Computed values

MgCu2SiS4 (Pmn21), -3.6% biaxial strain in the (010) plane, other dimensions held by PBEsol -> static dielectric constant 9
triclinic Mg₆SO₃Se₂ (P1), (100) biaxial strain, ε = +3% by PBEsol -> static dielectric constant 9
monoclinic HfCs₂Cl₄Br₂ (C2/m), (100) biaxial strain, ε∥ = +3%, ε⊥ = 0 by r2SCAN -> static dielectric constant 8
HBiS2 (C2/m) by r²SCAN+D3(BJ) -> static dielectric constant 63
monoclinic Al₄GaP₂N₃ (C2) by r2SCAN -> static dielectric constant 11
BeAl2Te3Se (P1), -1.5% uniaxial strain along [100] by r2SCAN -> static dielectric constant 9
rhombohedral PtMgO₃ (R3c) by PBEsol -> static dielectric constant 12
tetragonal Ba₄SbTe₂I (I4/mmm) by r²SCAN+D3(BJ) (remark: doubtful) -> static dielectric constant 12
rhombohedral YLa₃Ba₃O₉ (R3) by r2SCAN -> static dielectric constant 27
Cs3H2F (Immm), -0.75% biaxial strain in the (001) plane by PBEsol -> static dielectric constant 10
trigonal TiLiRbF₆ (P312) by r2SCAN -> static dielectric constant 6
Cs2Pb2O3 (I213) by r2SCAN -> static dielectric constant 9